compound	case	theory	remark	interaction energy (0.25 Å apart) [eV]	interaction energy (0.3 Å apart) [eV]	interaction energy (0.35 Å apart) [eV]	interaction energy (0.4 Å apart) [eV]	interaction energy (0.45 Å apart) [eV]	interaction energy (0.5 Å apart) [eV]
isolated neutral V–Ga atom pair	lowest electronic state found, relative to the separated-atom limit	scalar-relativistic CCSD(T)	not checked against measurements	7735.0	5010.1	3432.5	2447.3	1701.4	1200.4